With GAM, we obtain for neutral antisite Cu on the Ag sublattice (site 1 of 4) in Ag7Cu (P-1, triclinic) (supercell of 24 atoms, under copper-rich conditions) (remark: doubtful: it includes the strain energy of another functional's geometry) an energy of formation of 0.07 eV.
Calculations on a neutral B interstitial in Ti5Nb3C4 (Cm) (24-atom cell, from the pure elements) with MACE-MPA-0 (machine-learned potential) yield an energy of formation of -0.91 eV.
With DFT (r2SCAN), we obtain for a neutral Ag vacancy (site 1 of 5) in Ag12GaSn3 (P4/mmm) (32-atom cell, from the pure elements) an energy of formation of 0.72 eV.
Calculations on a neutral interstitial O atom in Ca5Mg (P4/mmm, tetragonal) (supercell of 24 atoms, under calcium-rich conditions) with DFT (PBEsol) yield an energy of formation of -5.44 eV.
Calculations on a neutral Sb vacancy in In4GaP3Sb2 (I-4m2) (30-atom cell, from the pure elements) with DFT (PBEsol) yield an energy of formation of 1.44 eV.
With hybrid DFT (HSE06), we obtain for a neutral Nb vacancy (site 4 of 6) in TaNb6C3N4 (Cm) (42-atom cell, from the pure elements) (remark: doubtful: it includes the strain energy of another functional's geometry) an energy of formation of 4.55 eV.
With r²SCAN+SOC, we obtain for a neutral vacant Ga site (next to 1 Ga and 2 Si) in Ba3Ga4Si2 (C2/m, monoclinic) (relative to the pure elements, supercell of 27 atoms) (remark: doubtful: it includes the strain energy of another functional's geometry) an energy of formation of 1.87 eV.
With vdW-DF2, we obtain for a neutral Ni vacancy (next to 4 Mo and 8 Pt) in MoPt4Ni3 (C2/m) (32-atom cell, from the pure elements) (remark: doubtful: it includes the strain energy of another functional's geometry) an energy of formation of 0.24 eV.
With DFT (PBEsol), we obtain for a neutral vacant Sn site in SnGe9Si2 (P-4m2, tetragonal) (relative to the pure elements, supercell of 48 atoms) (remark: doubtful) an energy of formation of 1.42 eV.
Calculations on neutral antisite Bi on the Ca sublattice (site 2 of 2) in Ca2SnBiO6 (R3, rhombohedral) (relative to the pure elements, supercell of 30 atoms) with PET-OMAD-S (machine-learned potential) yield an energy of formation of 3.19 eV.
With r²SCAN+SOC, we obtain for neutral antisite Te on the Sc sublattice (next to 1 Se, 2 Si and 3 Te) in Sc6Si2Te3Se (P-1, triclinic) (relative to the pure elements, supercell of 36 atoms) (remark: doubtful: it includes the strain energy of another functional's geometry) an energy of formation of 2.99 eV.
Calculations on a neutral vacant Ge site (site 9 of 14) in ordered Sn0.125Ge0.875 (Pm, monoclinic) (supercell of 32 atoms, under germanium-rich conditions) with hybrid DFT (HSE06) (remark: doubtful: it includes the strain energy of another functional's geometry) yield an energy of formation of 1.98 eV.
Calculations on a neutral vacant Nb site in TiSi2NbC4 (P3m1, trigonal) (relative to the pure elements, supercell of 32 atoms) with DFT (PBEsol) yield an energy of formation of 4.19 eV.
With DFT (r2SCAN), we obtain for a neutral interstitial O atom in Hf4Zr3N7 (C2/m, monoclinic) (relative to the pure elements, supercell of 42 atoms) (remark: doubtful) an energy of formation of -1.04 eV.
With DFT (r2SCAN), we obtain for a neutral vacant Ca site in Ca2RuRh3Si4 (P-4m2, tetragonal) (relative to the pure elements, supercell of 30 atoms) an energy of formation of 3.70 eV.
With MACE-MPA-0 (machine-learned potential), we obtain for neutral antisite Pd on the Ni sublattice (next to 3 Co and 9 Ni) in Co2PdNi6 (C2/m, monoclinic) (relative to the pure elements, supercell of 36 atoms) an energy of formation of 0.25 eV.
Calculations on a neutral vacant Sn site in SnPtO4 (P2/m, monoclinic) (relative to the pure elements, supercell of 24 atoms) with DFT (PBEsol) yield an energy of formation of 7.98 eV.
Calculations on a neutral Bi vacancy (site 1 of 2) in Bi2Se3 (P21/m) (40-atom cell, Se-rich) with r²SCAN+D4 (remark: doubtful) yield an energy of formation of 1.66 eV.
With DFT (r2SCAN), we obtain for a neutral vacant Y site in Y3Pd2In3 (P31m, trigonal) (relative to the pure elements, supercell of 24 atoms) an energy of formation of 3.06 eV.
Calculations on neutral antisite Ge on the Ni sublattice (11-fold site) in HfNi3Ge2 (P63/mmc, hexagonal) (relative to the pure elements, supercell of 36 atoms) with DFT (PBEsol) yield an energy of formation of 1.66 eV.
Calculations on a neutral vacant Au site in AgAuS2 (P21/c, monoclinic) (relative to the pure elements, supercell of 32 atoms) with rev-vdW-DF2 (remark: doubtful: it includes the strain energy of another functional's geometry) yield an energy of formation of 2.00 eV.
Calculations on neutral antisite La on the Lu sublattice (site 1 of 2) in La3LuO6 (R-3, rhombohedral) (relative to the pure elements, supercell of 40 atoms) with DFT (r2SCAN) yield an energy of formation of 0.54 eV.
Calculations on a neutral vacant Ga site (14-fold site) in YCo4Ga8 (I4/mmm, tetragonal) (relative to the pure elements, supercell of 26 atoms) with PET-OMat-S (machine-learned potential) yield an energy of formation of 0.96 eV.
Calculations on the neutral Sn self-interstitial in CoSn8 (P31m, trigonal) (supercell of 27 atoms, under cobalt-rich conditions) with vdW-DF (remark: doubtful: it includes the strain energy of another functional's geometry) yield an energy of formation of 1.55 eV.
With PET-OMat-S (machine-learned potential), we obtain for a neutral vacant Zn site (site 2 of 3) in Au4Zn3In (P4/mmm, tetragonal) (relative to the pure elements, supercell of 32 atoms) an energy of formation of 0.40 eV.
Calculations on a neutral vacant Pd site (site 2 of 5) in CrPd14Ga (P4/mmm, tetragonal) (relative to the pure elements, supercell of 32 atoms) with PET-OMat-S (machine-learned potential) yield an energy of formation of 1.18 eV.
Calculations on neutral antisite Se on the S sublattice (site 3 of 3) in Pt5S3Se6Te (P3m1, trigonal) (relative to the pure elements, supercell of 45 atoms) with vdW-DF2 (remark: doubtful: it includes the strain energy of another functional's geometry) yield an energy of formation of 0.35 eV.
Calculations on a neutral H interstitial in TaRh2Ni (P4/mmm) (32-atom cell, from the pure elements) with r²SCAN-L (remark: doubtful: it includes the strain energy of another functional's geometry) yield an energy of formation of -0.01 eV.
With OFR2, we obtain for a neutral vacant Pd site in MgPdGa (P-6m2, hexagonal) (relative to the pure elements, supercell of 36 atoms) (remark: doubtful: it includes the strain energy of another functional's geometry) an energy of formation of 2.05 eV.
Calculations on a neutral Ti vacancy (6-fold site) in Ti3AlN2 (P63/mmc) (48-atom cell, from the pure elements) with r²SCAN+rVV10 yield an energy of formation of 3.82 eV.
Calculations on a neutral vacant Sb site in Rb2CaMgSb2 (P-4m2, tetragonal) (relative to the pure elements, supercell of 24 atoms) with hybrid DFT (HSE06) (remark: doubtful: it includes the strain energy of another functional's geometry) yield an energy of formation of 3.44 eV.
Calculations on a neutral vacant Se site (next to 1 Cu and 3 Pd) in Pd5CuSe8 (I-4m2, tetragonal) (relative to the pure elements, supercell of 28 atoms) with r²SCAN+SOC (remark: doubtful: it includes the strain energy of another functional's geometry) yield an energy of formation of 1.24 eV.